a shorted capacitor of wurtzite Al0.67Sc0.33N (0001) between Pt(111) electrodes, 8 cation planes thick, ordered alloy with zigzag chains of the rarer cation, fcc Pt strained to fit the film, abrupt single-domain model, polarized from bottom to top, with one added N atom in the layer of cation plane 6 from the bottom, one per 55 Å², neutral cell, planes counted from the interface that the polarization points away from / r²SCAN+rVV10 (remark: not checked against measurements) / DOS(EF) of cation plane 7 0.036 per eV per cation / DOS(EF) of cation plane 8 0.017 per eV per cation